We ran r2SCAN+rVV10 on the reaction N-H* + N-Ta(NMe2)4* → (N)2Ta(NMe2)3* + HNMe2 (later ligand exchange; following N-H* + Ta(NMe2)5 → N-Ta(NMe2)4* + HNMe2; the grafted Ta is bonded to one NH of the surface) on β-Si3N4(0001) with 6.0 NH2 and 6.0 NH per nm² (1.50 nm² cell) (remark: charges from the smooth valence density) and found that its Bader partial charge q of the H reaction center in the transition state is 0.47 e and its Bader partial charge q of the Ta reaction center in the transition state is 2.58 e.